amorphous 4:2:3 indium-gallium-zinc oxide, O atom (bonded to 4 In; 3.27 Å from the defect) at interstitial H (charge -1; as a hydroxyl; nearest metals In at 2.3 Å, In at 2.5 Å, Zn at 2.5 Å, In at 2.6 Å and In at 2.8 Å) | r2SCAN meta-GGA (remark: not checked against measurements; a learned potential made the glass; metals trap two of the electrons, and in HSE06 such forms are almost never as stable as charge +1; without the cell's charged background, about 0.2 eV higher per unit of positive charge; with the core hole its sign may differ) | O 1s binding energy shift without final-state effects, relative to the O average in the defect-free film 0.04 eV | change in the atom's initial-state O 1s binding energy on introducing the defect 0.01 eV
amorphous In-Ga-Zn oxide (In:Ga:Zn = 3:1:2), O atom (bonded to 2 In and 1 Zn; 3.31 Å from the defect) at interstitial H (charge -1; as a hydroxyl; nearest metals Ga at 2.4 Å, In at 2.6 Å, In at 2.7 Å, Zn at 3.3 Å and In at 3.6 Å) | r2SCAN meta-GGA (remark: not checked against measurements; a learned potential made the glass; it may ionize in a larger cell; metals trap two of the electrons, and in HSE06 such forms are almost never as stable as charge +1; without the cell's charged background, about 0.2 eV higher per unit of positive charge; with the core hole its sign may differ) | O 1s binding energy shift without final-state effects, relative to the O average in the defect-free film -0.76 eV | change in the atom's initial-state O 1s binding energy on introducing the defect -0.05 eV